Computed values

When T1-Mo₅Si₃ (biaxially strained by +1.5% in the (110) plane) is calculated with PET-OMat-S (machine-learned potential), the strain energy is 8.602 meV/atom and the half-trace of the in-plane stress tensor (compression negative) is 6.247 GPa. When Pb8S2Se3Te3 (space group Pmm2) (+2% uniaxial strain along [001], other dimensions held) is calculated with PBE, the strain energy is 1.605 meV/atom and the uniaxial tensile stress (negative in compression) is 0.744 GPa. When CdHgSe2 (space group P-4m2) (-1.5% biaxial strain in the (001) plane) is calculated with Stillinger-Weber (force field), the strain energy is 3.128 meV/atom and the half-trace of the in-plane stress tensor (compression negative) is -1.214 GPa. We ran optB88-vdW on skutterudite LaRu₄P₁₂ (biaxially strained by -0.5% in the (001) plane) and found that its strain energy is 0.793 meV/atom and its half-trace of the in-plane stress tensor (compression negative) is -1.635 GPa. We ran PET-OMAD-S (machine-learned potential) on SnHfSiO₆ (space group P2) ([010] axis strained by +2%, remaining dimensions unchanged) and found that its strain energy is 2.429 meV/atom and its uniaxial tensile stress (negative in compression) is 1.980 GPa. We ran LDA on ordered W₀.₅Mo₀.₅SSe (space group P3m1) (biaxially strained by -4.5% in the (0001) plane) and found that its strain energy is 70.17 meV/atom and its half-trace of the in-plane stress tensor (compression negative) is -14.91 GPa. When ordered Ge₀.₁₂₅Si₀.₈₇₅ (space group P4̄3m) (biaxially strained by -1.5% in the (001) plane) is calculated with PBE, the strain energy is 4.911 meV/atom and the half-trace of the in-plane stress tensor (compression negative) is -2.575 GPa. When ordered Ga₀.₇₅Al₀.₂₅P₀.₅As₀.₅ (space group Pm) (biaxially strained by -0.8% in the (001) plane) is calculated with GFN1-xTB (tight binding), the strain energy is 0.988 meV/atom and the half-trace of the in-plane stress tensor (compression negative) is -0.938 GPa. When Co2Pd (space group P-3m1) (-1.5% uniaxial strain along [0001]) is calculated with MEAM (force field), the strain energy is 2.689 meV/atom and the uniaxial tensile stress (negative in compression) is -4.578 GPa. We ran PBE on PbCdSSe (space group P6₃mc) ([0001] axis strained uniaxially by -2.25%) and found that its strain energy is 2.953 meV/atom and its uniaxial tensile stress (negative in compression) is -1.363 GPa. We ran LDA on Ga2CS (space group P3m1) (+2.4% biaxial strain in the (10-10) plane) and found that its strain energy is 10.83 meV/atom and its half-trace of the in-plane stress tensor (compression negative) is 4.453 GPa. We ran SevenNet-l3i5 (machine-learned potential) on rhombohedral BiFeO₃ (biaxially strained by +1% in the (0001) plane) and found that its strain energy is 2.085 meV/atom and its half-trace of the in-plane stress tensor (compression negative) is 2.592 GPa. When In₂Ge₂O₇ (space group Fd3̄m) (biaxially strained by +1.2% in the (001) plane) is calculated with r2SCAN, the strain energy is 3.900 meV/atom and the half-trace of the in-plane stress tensor (compression negative) is 5.310 GPa. We ran PET-OMAD-S (machine-learned potential) on V4CP2 (space group P-62m) (-4.5% uniaxial strain along [11-20], other dimensions held) and found that its strain energy is 28.43 meV/atom and its uniaxial tensile stress (negative in compression) is -18.68 GPa. We ran optB88-vdW on SrBa₂F₆ (space group P3̄m1) (sheared by +1.12% between the [0001] and [112̄0] axes) (remark: doubtful: it includes the strain energy of another functional's geometry) and found that its strain energy is 0.211 meV/atom. We ran MACE-MPA-0 (machine-learned potential) on TiMoH (space group Cm) (biaxially strained by -0.8% in the (100) plane) and found that its strain energy is 1.465 meV/atom and its half-trace of the in-plane stress tensor (compression negative) is -2.487 GPa. We ran PBEsol on ordered Ga₀.₇₅Al₀.₂₅N (space group P4̄3m) (biaxially strained by +1.6% in the (001) plane) and found that its strain energy is 4.366 meV/atom and its half-trace of the in-plane stress tensor (compression negative) is 3.937 GPa. We ran PBEsol on ordered Ga₀.₂Al₀.₈Sb (space group Imm2) (biaxially strained by +0.75% in the (100) plane) and found that its strain energy is 1.078 meV/atom and its half-trace of the in-plane stress tensor (compression negative) is 0.807 GPa. We ran BLYP on InGaZnO₄ (space group R3m) ([0001] axis strained by -3.6%, remaining dimensions unchanged) and found that its strain energy is 11.75 meV/atom and its uniaxial tensile stress (negative in compression) is -8.487 GPa. We ran LDA on ordered AlSe₀.₅S₀.₅ (space group P6̄m2) (biaxially strained by -2.4% in the (0001) plane) and found that its strain energy is 11.03 meV/atom and its half-trace of the in-plane stress tensor (compression negative) is -3.405 GPa. We ran optB88-vdW on PtS (space group P42/mmc) (-2% biaxial strain in the (001) plane) and found that its strain energy is 6.742 meV/atom and its half-trace of the in-plane stress tensor (compression negative) is -2.994 GPa. When Nb₂CN (space group P4/mmm) ([100] axis strained uniaxially by +1.5%) is calculated with PET-OMat-S (machine-learned potential), the strain energy is 2.100 meV/atom and the uniaxial tensile stress (negative in compression) is 4.026 GPa. We ran PBEsol on AuCu3-type ScIn₃ (space group Pm3̄m) (biaxially strained by -0.5% in the (111) plane) and found that its strain energy is 0.459 meV/atom and its half-trace of the in-plane stress tensor (compression negative) is -0.604 GPa. When ordered BaZr₀.₅Ti₀.₅O₃ (space group Pmm2) (biaxially strained by +1% in the (010) plane) is calculated with rigid-ion Morse (force field) (remark: doubtful), the strain energy is 2.764 meV/atom and the half-trace of the in-plane stress tensor (compression negative) is 3.128 GPa. We ran SevenNet-0 (machine-learned potential) on TiNiSi4 (space group R-3m) (-3% uniaxial strain along [1-100]) and found that its strain energy is 2.812 meV/atom and its uniaxial tensile stress (negative in compression) is -1.951 GPa. We ran SevenNet-l3i5 (machine-learned potential) on Sr₂RuSnO₆ (space group C2/m) ([100] axis strained uniaxially by -1%) and found that its strain energy is 0.627 meV/atom and its uniaxial tensile stress (negative in compression) is -1.504 GPa. We ran r2SCAN+D3(BJ) on inverse perovskite Ba₃PbO (space group Pm3̄m) (biaxially strained by -1.6% in the (001) plane) and found that its strain energy is 5.051 meV/atom and its half-trace of the in-plane stress tensor (compression negative) is -1.481 GPa. When ordered Zr₀.₅Ti₀.₅O₂ (space group Cmmm) (biaxially strained by +0.5% in the (001) plane) is calculated with rigid-ion Morse (force field), the strain energy is 0.837 meV/atom and the half-trace of the in-plane stress tensor (compression negative) is 2.294 GPa. We ran Stillinger-Weber (force field) on a two-dimensional (2D) nanosheet of ordered MoSe₀.₅S₁.₅ (uniaxial strain εxx = -2.4%, x ∥ shortest lattice vector) and found that its strain energy is 5.196 meV/atom and its in-plane uniaxial stress (+ tensile, − compressive) is -2.420 N/m. We ran PBEsol on orthorhombic perovskite NaZnF₃ (biaxially strained by -1.5% in the (001) plane) and found that its strain energy is 2.594 meV/atom and its half-trace of the in-plane stress tensor (compression negative) is -2.002 GPa. When Ge₅Si₉ (space group R3m) (biaxially strained by +0.5% in the (101̄0) plane) is calculated with PET-MAD-S 1.6 (machine-learned potential), the strain energy is 0.545 meV/atom and the half-trace of the in-plane stress tensor (compression negative) is 0.836 GPa. When LiPb₂O₆I (space group Fm3̄m) (biaxially strained by +1.5% in the (111) plane) is calculated with PBE, the strain energy is 2.357 meV/atom and the half-trace of the in-plane stress tensor (compression negative) is 2.068 GPa.